Simulation summary

As3O2S4Sb in Cm by DFT-LDA (remark: doubtful: it includes the strain energy of another functional's geometry) → energy of mixing from As2OS2 and Sb2OS2 in the Cmc21 structure 21.44 meV/atom